Simulation summary

Calculations on monoclinic Y6C2OS3 (No. 12) with r²SCAN yield an Y–C nearest-neighbor distance of 2.50 Å, an Y–O nearest-neighbor distance of 2.54 Å and an Y–S nearest-neighbor distance of 2.75 Å.
Calculations on orthorhombic NiZr2 (No. 62) with r²SCAN yield a Zr–Ni nearest-neighbor distance of 2.54 Å.
With r²SCAN+U, we obtain for cubic CeKCs2Br6 (No. 225) a Ce–Br nearest-neighbor distance of 2.89 Å, a K–Br nearest-neighbor distance of 3.11 Å and a Cs–Br nearest-neighbor distance of 4.25 Å.
Calculations on trigonal Sr3P2O2S6 (No. 164) with r²SCAN yield a P–O nearest-neighbor distance of 1.51 Å, a P–S nearest-neighbor distance of 2.05 Å, a Sr–O nearest-neighbor distance of 2.39 Å and a Sr–S nearest-neighbor distance of 2.98 Å.
Calculations on tetragonal ScBi2O4I (No. 123) with r²SCAN yield a Bi–O nearest-neighbor distance of 2.22 Å, a Sc–O nearest-neighbor distance of 2.29 Å and a Bi–I nearest-neighbor distance of 3.62 Å.
With r²SCAN+rVV10, we obtain for triclinic C9H5N3S (No. 2) a C–H nearest-neighbor distance of 1.08 Å, a minimum N–N interatomic distance of 1.30 Å, a C–N nearest-neighbor distance of 1.31 Å, a minimum C–C interatomic distance of 1.37 Å and a C–S nearest-neighbor distance of 1.72 Å.
Calculations on monoclinic Bi6Ba3GeSe13 (No. 11) with r²SCAN+rVV10 yield a Bi–Se nearest-neighbor distance of 2.70 Å, a Ge–Se nearest-neighbor distance of 2.86 Å and a Ba–Se nearest-neighbor distance of 3.27 Å.
With r²SCAN, we obtain for orthorhombic InAuY4O (No. 63) an Y–O nearest-neighbor distance of 2.35 Å, an Y–Au nearest-neighbor distance of 2.81 Å and an Y–In nearest-neighbor distance of 3.01 Å.
With r²SCAN+rVV10, we obtain for triclinic C14H19CrNO2S2 (No. 2) a H–C nearest-neighbor distance of 1.08 Å, a C–O nearest-neighbor distance of 1.16 Å, a N–C nearest-neighbor distance of 1.33 Å, a C–S nearest-neighbor distance of 1.71 Å and a Cr–C nearest-neighbor distance of 1.81 Å.
Calculations on monoclinic RhMgLi2O4 (No. 10) with r²SCAN yield a Rh–O nearest-neighbor distance of 1.99 Å, a Mg–O nearest-neighbor distance of 2.06 Å and a Li–O nearest-neighbor distance of 2.07 Å.
With r²SCAN, we obtain for tetragonal InRh5Mg4 (No. 123) a Mg–Rh nearest-neighbor distance of 2.68 Å and a Rh–In nearest-neighbor distance of 2.73 Å.
With r²SCAN, we obtain for rhombohedral Y8P3NSe3 (No. 166) an Y–N nearest-neighbor distance of 2.54 Å, an Y–P nearest-neighbor distance of 2.73 Å and an Y–Se nearest-neighbor distance of 2.89 Å.
With r²SCAN+rVV10, we obtain for monoclinic UAg2Sr2Se5 (No. 12) an Ag–Se nearest-neighbor distance of 2.62 Å, a U–Se nearest-neighbor distance of 2.80 Å and a Sr–Se nearest-neighbor distance of 3.11 Å.
Calculations on Ca2AlVO6 (C2/m) with r²SCAN yield a V–O nearest-neighbor distance of 1.87 Å, an Al–O nearest-neighbor distance of 1.89 Å and a Ca–O nearest-neighbor distance of 2.34 Å.
With r²SCAN, we obtain for monoclinic HgRb2F8 (No. 12) a minimum F–F interatomic distance of 1.42 Å, a Hg–F nearest-neighbor distance of 2.07 Å and a Rb–F nearest-neighbor distance of 2.83 Å.
Calculations on Pd2NiGa (Fmmm) with r²SCAN yield a Ni–Ga nearest-neighbor distance of 2.48 Å and a Pd–Ga nearest-neighbor distance of 2.60 Å.